- Ga8Se5S3 (P3m1), substitutional Zn impurity at the Ga site (site 7 of 8), 1 of 24 replaced: PET-OMat-S+D3(BJ) (machine-learned potential) energy of substitution 0.73 eV
- CaMgNi4 (F-43m), Au substituting for Ni, 1 in 16: SevenNet-0 (machine-learned potential) energy of substitution -0.47 eV
- YCo2B2 (I4/mmm), substitutional Pd impurity at the Co site, 1 of 10 replaced: DFT (PBEsol) energy of substitution 0.79 eV
- CdHgSTe (R3m), substitutional Al impurity at the Cd site, 1 of 7 replaced: DFT (PBEsol) (remark: doubtful) energy of substitution -0.45 eV
- CdZnO2 (R3m), substitutional P impurity at the O site (next to 3 Cd and 1 Zn), 1 of 14 replaced: DFT (PBE) energy of substitution 4.17 eV
- Na9Sb2P (C2/m), substitutional Te impurity at the Sb site, 1 of 4 replaced: SevenNet-l3i5 (machine-learned potential) energy of substitution -1.17 eV
- EuCd2As2 (P-3m1), Y substituting for Eu, 1 in 6: DFT (r2SCAN) (remark: doubtful: it includes the strain energy of another functional's geometry) energy of substitution 0.88 eV
- HfSnPtSe6 (P3m1), Ti substituting for Sn, 1 in 4: DFT (PBEsol) (remark: doubtful: it includes the strain energy of another functional's geometry) energy of substitution -2.09 eV